Calculated properties

Ag$_{10}$Te$_4$SeS (space group C2), at 1.5 GPa by r²SCAN → cell parameter a 4.565 angstrom, unit-cell parameter b 13.49 angstrom, lattice parameter c 12.86 angstrom, theoretical density 7.135 g/cm³, mean nearest-neighbour distance 2.615 angstrom, shortest Te nearest-neighbour distance 2.715 angstrom
molybdenum titanium carbide (MoTi$_2$C) (space group Cmcm) by r²SCAN → formation energy per atom -0.4 eV atom⁻¹
SnSi$_8$C (space group R3m), -2.4% uniaxial strain along [11-20] by HSE06 → cell volume per atom 19 Å^3/atom
Hf$_4$SnSe$_6$Te$_4$ (space group P3m1) by LDA → calculated bandgap energy 0.0 eV
Li2MgCdBi2 (space group P-4m2) by PBEsol → cell parameter a 4.799 angstrom, lattice parameter c 6.756 angstrom, theoretical density 6.067 g/cm³, mean nearest-neighbour distance 2.929 angstrom
CaSiN$_2$ (space group P4/nmm) by HSE06 → calculated bandgap energy 1.6 eV [experimental value: CaSiN2 (orthorhombic, Pbca): optical gap = 4.16 eV (approximate value, diffuse reflection spectrum)]
ZrTi4Se10 (space group P-3m1), at 2 GPa by OFR2 → DOS within ~0.4 eV of E$_F$ 0.332 states/eV per atom
Ti-Fe-In compound TiFe$_2$In (space group P4/mmm), spins up-down-up-down by HSE06 → calculated bandgap energy 0.0 eV
Ba$_3$SrTaNbO$_9$ (space group P3m1), +1% biaxial strain in the (0001) plane by PBEsol → calculated bandgap energy 3.1 eV
cesium iridium sulfide (Cs$_4$IrS$_4$) (space group C2/m), +1.5% uniaxial strain along [100] by HSE06 (remark: not the ground state) → cell volume per atom 37 Å^3/atom
GaAl$_5$N$_5$Sb (space group P3m1), +0.75% biaxial strain in the (0001) plane by r²SCAN+rVV10 → cell volume per atom 13 Å^3/atom
Bi$_3$GaS$_3$Te$_3$ (space group Pm), +2.4% biaxial strain in the (001) plane by MGGAC → median energy of optical excitations 3.583 eV